DFT results

Formula & Case & Theory & Remark & Result \\
\hline
clean Si(001)-2x1 & reaction GeH4(g) → GeH3* + H* (dissociative adsorption; GeH3 goes to the Ge atom and H to the Si atom) at the two atoms of one dimer (bare Si and bare Ge), 2.36 nm² slab cell & transition-state theory on r2SCAN+rVV10 & this method missed its lab check on barriers & log10 of the rate of crossing the barrier in s⁻¹ (from the gas at 1 Torr, per free site, 400 °C) 3.1; log10 of the rate of crossing the barrier in s⁻¹ (from the gas at 1 Torr, per free site, 600 °C) 3.2; log10 of the rate of crossing the barrier in s⁻¹ (from the gas at 1 Torr, per free site, 800 °C) 3.2; log10 of the rate of crossing the barrier in s⁻¹ (from the gas at 1 Torr, per free site, 1000 °C) 3.3; log10 of the rate constant of crossing the barrier in s⁻¹ (from the adsorbed state, 400 °C) 9.4; log10 of the rate constant of crossing the barrier in s⁻¹ (from the adsorbed state, 600 °C) 10.1 \\
Si(100)-(2×1):Cl with one Cl per dimer atom & etch step (*Si)2(*SiCl)SiCl + Br2(g) → (*Si)2SiBrCl + *SiBrCl (Br2 breaking the Si-Si dimer bond), periodic slab with a lateral area of 1.18 nm² & transition-state theory on HSE06-D3(BJ)//r2SCAN+rVV10 with a ωB97M-V cluster correction & r2SCAN+rVV10 missed its lab check on barriers; a lower path may exist & log10 of the rate of crossing the barrier in s⁻¹ (from the gas at 1 Torr, per free site, 25 °C) -10.4; log10 of the rate of crossing the barrier in s⁻¹ (from the gas at 1 Torr, per free site, 250 °C) -5.1; log10 of the rate of crossing the barrier in s⁻¹ (from the gas at 1 Torr, per free site, 600 °C) -2.1; log10 of the rate constant of crossing the barrier in s⁻¹ (from the adsorbed state, 25 °C) -3.4; log10 of the rate constant of crossing the barrier in s⁻¹ (from the adsorbed state, 250 °C) 3.2 \\
(101) surface of α-cristobalite SiO$_{2}$ with a single-silanol density of 4.9 nm⁻² & etch step (*O)Si(CH3)3 + HCl(g) → *OH + SiCl(CH3)3(g) (HCl breaking the last Si-O back bond), periodic slab with a lateral area of 1.63 nm² & transition-state theory on RPBE//r2SCAN+rVV10 & r2SCAN+rVV10 missed its lab check on barriers & log10 of the rate of crossing the barrier in s⁻¹ (from the gas at 1 Torr, per free site, 25 °C) -23.0; log10 of the rate of crossing the barrier in s⁻¹ (from the gas at 1 Torr, per free site, 250 °C) -12.3; log10 of the rate of crossing the barrier in s⁻¹ (from the gas at 1 Torr, per free site, 600 °C) -6.5 \\
otherwise H-covered diamond(001)-2×1 & reaction C2H4(g) → C2H4* (addition to dangling bonds; one C atom bonds to the bare site) at a bare C atom, with an H-terminated C neighbour, 1.01 nm² supercell & transition-state theory on ωB97M-V//r2SCAN+rVV10 with a CCSD(T) cluster correction & r2SCAN+rVV10 missed its lab check on barriers & log10 of the rate of crossing the barrier in s⁻¹ (from the gas at 1 Torr, per free site, 700 °C) 2.1; log10 of the rate of crossing the barrier in s⁻¹ (from the gas at 1 Torr, per free site, 900 °C) 2.3; log10 of the rate of crossing the barrier in s⁻¹ (from the gas at 1 Torr, per free site, 1100 °C) 2.4 \\
H-covered Ge(110) surface, apart from the reacting sites & reaction SiH2Cl2(g) → SiHCl2* + H* (dissociative adsorption) at two bonded surface atoms (bare Ge and bare Ge), 1.36 nm² slab cell & transition-state theory on HSE06-D3(BJ)//r2SCAN+rVV10 with a ωB97M-V cluster correction & r2SCAN+rVV10 missed its lab check on barriers & log10 of the rate of crossing the barrier in s⁻¹ (from the gas at 1 Torr, per free site, 300 °C) -3.5; log10 of the rate of crossing the barrier in s⁻¹ (from the gas at 1 Torr, per free site, 400 °C) -2.8; log10 of the rate of crossing the barrier in s⁻¹ (from the gas at 1 Torr, per free site, 500 °C) -2.3; log10 of the rate constant of crossing the barrier in s⁻¹ (from the adsorbed state, 300 °C) 3.4; log10 of the rate constant of crossing the barrier in s⁻¹ (from the adsorbed state, 400 °C) 4.6; log10 of the rate constant of crossing the barrier in s⁻¹ (from the adsorbed state, 500 °C) 5.5 \\
clean Si(001)-2x1 & reaction AsH3(g) → AsH2* + H* (dissociative adsorption; AsH2 goes to the Ga atom and H to the Si atom) at the two atoms of one dimer (bare Si and bare Ga), 2.36 nm² slab cell & transition-state theory on rev-vdW-DF2//r2SCAN+rVV10 & r2SCAN+rVV10 missed its lab check on barriers; a lower path may exist & log10 of the rate of crossing the barrier in s⁻¹ (from the gas at 1 Torr, per free site, 400 °C) 2.5; log10 of the rate of crossing the barrier in s⁻¹ (from the gas at 1 Torr, per free site, 600 °C) 2.7; log10 of the rate of crossing the barrier in s⁻¹ (from the gas at 1 Torr, per free site, 800 °C) 2.9; log10 of the rate of crossing the barrier in s⁻¹ (from the gas at 1 Torr, per free site, 1000 °C) 3.0 \\
fluorinated ZnO(10$\bar{1}$0) in the wurtzite structure, 11.9×10¹⁴ F/cm² & ligand transfer F* + SiBr4 → Br* + SiFBr3, which hands Br to a top Zn atom (originally bonded to 4 F and 1 O), lateral cell area of 1.34 nm² & transition-state theory on rev-vdW-DF2//r2SCAN+rVV10 & r2SCAN+rVV10 missed its lab check on barriers; the surface is metastable, as it has a lower form & log10 of the rate of crossing the barrier in s⁻¹ (from the gas at 1 Torr, per free site, 150 °C) -0.8; log10 of the rate of crossing the barrier in s⁻¹ (from the gas at 1 Torr, per free site, 250 °C) -0.6; log10 of the rate of crossing the barrier in s⁻¹ (from the gas at 1 Torr, per free site, 350 °C) -0.4; log10 of the rate constant of crossing the barrier in s⁻¹ (from the adsorbed state, 150 °C) 6.8; log10 of the rate constant of crossing the barrier in s⁻¹ (from the adsorbed state, 250 °C) 7.9; log10 of the rate constant of crossing the barrier in s⁻¹ (from the adsorbed state, 350 °C) 8.5 \\
hydroxylated HfO$_{2}$ (monoclinic) (001), 7.6 bridging OH/nm^2 & reaction O-Hf(NEtMe)3* + H2O → O-Hf(NEtMe)2(OH)* + HNEtMe (co-reactant's ligand exchange; following O-H* + Hf(NEtMe)4 → O-Hf(NEtMe)3* + HNEtMe; the grafted Hf is bonded to two O and one OH of the surface), 1.06 nm² slab cell & transition-state theory on HSE06-D3(BJ)//r2SCAN+rVV10 & r2SCAN+rVV10 missed its lab check on barriers; a higher saddle may lie on the way; the barrier may be largely the molecule's release from another site & log10 of the rate of crossing the barrier in s⁻¹ (from the gas at 1 Torr, per free site, 200 °C) 1.7; log10 of the rate of crossing the barrier in s⁻¹ (from the gas at 1 Torr, per free site, 300 °C) 1.7; log10 of the rate of crossing the barrier in s⁻¹ (from the gas at 1 Torr, per free site, 400 °C) 1.8; log10 of the rate constant of crossing the barrier in s⁻¹ (from the adsorbed state, 100 °C) 1.5; log10 of the rate constant of crossing the barrier in s⁻¹ (from the adsorbed state, 200 °C) 3.9; log10 of the rate constant of crossing the barrier in s⁻¹ (from the adsorbed state, 300 °C) 5.5 \\
otherwise hydrogen-terminated silicon (001)-(2×1) with one phosphorus atom in the nearest equivalent top site not bonded to the reaction site & reaction SiH2Cl2(g) → SiH2Cl* + Cl* (dissociative adsorption) at the two atoms of one dimer (bare Si and bare Si), H-free P, 2.36 nm² cell & transition-state theory on rev-vdW-DF2//r2SCAN+rVV10 & r2SCAN+rVV10 missed its lab check on barriers & log10 of the rate of crossing the barrier in s⁻¹ (from the gas at 1 Torr, per free site, 400 °C) 3.0; log10 of the rate of crossing the barrier in s⁻¹ (from the gas at 1 Torr, per free site, 600 °C) 2.6; log10 of the rate of crossing the barrier in s⁻¹ (from the gas at 1 Torr, per free site, 800 °C) 2.5; log10 of the rate of crossing the barrier in s⁻¹ (from the gas at 1 Torr, per free site, 1000 °C) 2.4; log10 of the rate constant of crossing the barrier in s⁻¹ (from the adsorbed state, 400 °C) 11.2; log10 of the rate constant of crossing the barrier in s⁻¹ (from the adsorbed state, 600 °C) 11.3 \\
amorphous Si$_{3}$N$_{4}$ surface terminated with 4.3 NH$_{2}$ and 4.3 NH per nm² & etch step (*N)3Si(NH2) + H2O(g) → (*N)3Si(OH) + NH3(g) (H2O replacing NH2), reacting Si initially has N nearest neighbors at 1.73, 1.73, 1.79 and 1.79 Å and loses its bond to the one at 1.73 Å, 1.16 nm² cell & transition-state theory on HSE06-D3(BJ)//r2SCAN+rVV10 & r2SCAN+rVV10 missed its lab check on barriers; its edge-sharing tetrahedra may be unusually reactive; one patch of a glass that a learned potential made; one site of one small amorphous model; the surface is metastable, as it has a lower form & log10 of the rate of crossing the barrier in s⁻¹ (from the gas at 1 Torr, per free site, 250 °C) -5.0; log10 of the rate of crossing the barrier in s⁻¹ (from the gas at 1 Torr, per free site, 600 °C) -2.4; log10 of the rate constant of crossing the barrier in s⁻¹ (from the adsorbed state, 25 °C) -10.9; log10 of the rate constant of crossing the barrier in s⁻¹ (from the adsorbed state, 250 °C) -1.0; log10 of the rate constant of crossing the barrier in s⁻¹ (from the adsorbed state, 600 °C) 4.2 \\
YF$_{3}$ surface with (010) orientation & ligand transfer F* + SiCl4 → Cl* + SiFCl3, which hands Cl to a top Y atom (originally bonded to 8 F), lateral cell area of 1.66 nm² & transition-state theory on ωB97M-V//r2SCAN+rVV10 & r2SCAN+rVV10 missed its lab check on barriers & log10 of the rate of crossing the barrier in s⁻¹ (from the gas at 1 Torr, per free site, 150 °C) -2.7; log10 of the rate of crossing the barrier in s⁻¹ (from the gas at 1 Torr, per free site, 250 °C) -2.0; log10 of the rate of crossing the barrier in s⁻¹ (from the gas at 1 Torr, per free site, 350 °C) -1.5; log10 of the rate constant of crossing the barrier in s⁻¹ (from the adsorbed state, 150 °C) 2.5; log10 of the rate constant of crossing the barrier in s⁻¹ (from the adsorbed state, 250 °C) 4.3; log10 of the rate constant of crossing the barrier in s⁻¹ (from the adsorbed state, 350 °C) 5.6 \\
GaN(10$\bar{1}$0) terminated by Ga–NH$_{2}$ and N–H groups (one per surface Ga and N, respectively) & reaction N-GaMe2* + NH2 → N-GaMe(CH2)* + NH3 (hydrogen abstraction by a radical; following N-H* + GaMe3 → N-GaMe2* + CH4; the grafted Ga is bonded to one N and one NH2 of the surface), periodic cell with a 0.99 nm² cross section & transition-state theory on rev-vdW-DF2//r2SCAN+rVV10 & not checked against measurements & log10 of the rate of crossing the barrier in s⁻¹ (from the gas at 1 Torr, per free site, 200 °C) 4.7; log10 of the rate of crossing the barrier in s⁻¹ (from the gas at 1 Torr, per free site, 300 °C) 4.4; log10 of the rate of crossing the barrier in s⁻¹ (from the gas at 1 Torr, per free site, 400 °C) 4.2 \\
H-terminated In$_{0.5}$Ga$_{0.5}$P(001)-(2×2) & reaction Ga(CH3)3(g) + H* → Ga(CH3)2* + CH4(g) (exchange with a surface group; the molecule's C atom bonds to the surface group's H atom, and the rest of the molecule stays on the surface) at a surface P atom, 1.28 nm² periodic cell with one H atom on every dimer & transition-state theory on ωB97M-V//r2SCAN+rVV10 & not checked against measurements; one random arrangement of the alloy & log10 of the rate of crossing the barrier in s⁻¹ (from the gas at 1 Torr, per free site, 400 °C) -2.1; log10 of the rate of crossing the barrier in s⁻¹ (from the gas at 1 Torr, per free site, 550 °C) -1.6; log10 of the rate of crossing the barrier in s⁻¹ (from the gas at 1 Torr, per free site, 700 °C) -1.3; log10 of the rate constant of crossing the barrier in s⁻¹ (from the adsorbed state, 400 °C) 3.5; log10 of the rate constant of crossing the barrier in s⁻¹ (from the adsorbed state, 550 °C) 5.2; log10 of the rate constant of crossing the barrier in s⁻¹ (from the adsorbed state, 700 °C) 6.4 \\
fluorinated β-Ga2O3(010), with 11.6 F per nm² & ligand transfer F* + CCl4 → Cl* + CFCl3, which hands Cl to a top Ga atom (originally bonded to 3 F and 2 O), 1.37 nm² cell & transition-state theory on ωB97M-V//r2SCAN+rVV10 & r2SCAN+rVV10 missed its lab check on barriers; the saddle may be that of another motion; the surface is metastable, as it has a lower form & log10 of the rate of crossing the barrier in s⁻¹ (from the gas at 1 Torr, per free site, 150 °C) 0.8; log10 of the rate of crossing the barrier in s⁻¹ (from the gas at 1 Torr, per free site, 250 °C) 1.0; log10 of the rate of crossing the barrier in s⁻¹ (from the gas at 1 Torr, per free site, 350 °C) 1.2; log10 of the rate constant of crossing the barrier in s⁻¹ (from the adsorbed state, 150 °C) 5.5; log10 of the rate constant of crossing the barrier in s⁻¹ (from the adsorbed state, 250 °C) 7.0; log10 of the rate constant of crossing the barrier in s⁻¹ (from the adsorbed state, 350 °C) 8.0 \\
otherwise hydrogen-terminated 4H-SiC(000$\bar{1}$) surface & reaction H(g) + CH3* → CH4(g) (abstraction by a radical) at a surface C atom, a neighbouring C is H-terminated, 0.98 nm² supercell & transition-state theory on r2SCAN+rVV10 & this method missed its lab check on barriers & log10 of the rate of crossing the barrier in s⁻¹ (from the gas at 1 Torr, per free site, 1100 °C) 2.0; log10 of the rate of crossing the barrier in s⁻¹ (from the gas at 1 Torr, per free site, 1350 °C) 2.5; log10 of the rate of crossing the barrier in s⁻¹ (from the gas at 1 Torr, per free site, 1600 °C) 3.0 \\
bare AlN(10-10) & etch step CH3Cl(g) → CH3 (on 1 Al and 1 N) + Cl (on 1 Al) (CH3Cl breaking its C-Cl bond), 0.93 nm² cell & transition-state theory on r2SCAN+rVV10 & not checked against measurements & log10 of the rate of crossing the barrier in s⁻¹ (from the gas at 1 Torr, per free site, 250 °C) -0.3; log10 of the rate of crossing the barrier in s⁻¹ (from the gas at 1 Torr, per free site, 600 °C) 1.0; log10 of the rate constant of crossing the barrier in s⁻¹ (from the adsorbed state, 25 °C) -7.9; log10 of the rate constant of crossing the barrier in s⁻¹ (from the adsorbed state, 250 °C) 0.8; log10 of the rate constant of crossing the barrier in s⁻¹ (from the adsorbed state, 600 °C) 5.5 \\
fluorinated α-Al$_{2}$O$_{3}$(0001), θ(F) = 15.3 nm⁻² & ligand transfer F* + BBr3 → Br* + BFBr2, which hands Br to a top Al atom (originally bonded to 3 O and 3 F), lateral cell area of 1.37 nm² & transition-state theory on RPBE//r2SCAN+rVV10 & r2SCAN+rVV10 missed its lab check on barriers; a surface atom is also pulled from its site & log10 of the rate of crossing the barrier in s⁻¹ (from the gas at 1 Torr, per free site, 150 °C) -35.3; log10 of the rate of crossing the barrier in s⁻¹ (from the gas at 1 Torr, per free site, 250 °C) -28.3; log10 of the rate of crossing the barrier in s⁻¹ (from the gas at 1 Torr, per free site, 350 °C) -23.5 \\
clean bixbyite In$_{2}$O$_{3}$(111) & ligand transfer O* + CCl4 → O-CCl3* + Cl*, which hands Cl to a top In atom (originally bonded to 5 O), lateral cell area of 1.78 nm² & transition-state theory on rev-vdW-DF2//r2SCAN+rVV10 & not checked against measurements; a lower path may exist; the ligand ends on another atom & log10 of the rate of crossing the barrier in s⁻¹ (from the gas at 1 Torr, per free site, 150 °C) 2.6; log10 of the rate of crossing the barrier in s⁻¹ (from the gas at 1 Torr, per free site, 250 °C) 2.6; log10 of the rate of crossing the barrier in s⁻¹ (from the gas at 1 Torr, per free site, 350 °C) 2.6; log10 of the rate constant of crossing the barrier in s⁻¹ (from the adsorbed state, 150 °C) 6.5; log10 of the rate constant of crossing the barrier in s⁻¹ (from the adsorbed state, 250 °C) 7.8; log10 of the rate constant of crossing the barrier in s⁻¹ (from the adsorbed state, 350 °C) 8.7 \\
pristine monoclinic ZrO$_{2}$($\bar{1}$11) & etch step CF4(g) → CF3 (on 1 O) + F (on 1 Zr) (CF4 breaking its C-F bond), lateral cell area of 1.33 nm² & transition-state theory on rev-vdW-DF2//r2SCAN+rVV10 & not checked against measurements & log10 of the rate of crossing the barrier in s⁻¹ (from the gas at 1 Torr, per free site, 25 °C) -26.3; log10 of the rate of crossing the barrier in s⁻¹ (from the gas at 1 Torr, per free site, 250 °C) -14.0; log10 of the rate of crossing the barrier in s⁻¹ (from the gas at 1 Torr, per free site, 600 °C) -7.3; log10 of the rate constant of crossing the barrier in s⁻¹ (from the adsorbed state, 25 °C) -19.4; log10 of the rate constant of crossing the barrier in s⁻¹ (from the adsorbed state, 250 °C) -5.9 \\
clean InN(0001)-(2×2) with In adatoms & reaction H2O(g) → OH* + H* (dissociative adsorption; OH goes to the In rest atom and H to the In adatom) at an adatom and the nearest rest atom (bare In and bare In), 1.30 nm² slab cell & transition-state theory on rev-vdW-DF2//r2SCAN+rVV10 & r2SCAN+rVV10 missed its lab check on barriers; its electronic state is in doubt & log10 of the rate of crossing the barrier in s⁻¹ (from the gas at 1 Torr, per free site, 400 °C) 2.6; log10 of the rate of crossing the barrier in s⁻¹ (from the gas at 1 Torr, per free site, 550 °C) 2.6; log10 of the rate of crossing the barrier in s⁻¹ (from the gas at 1 Torr, per free site, 700 °C) 2.6 \\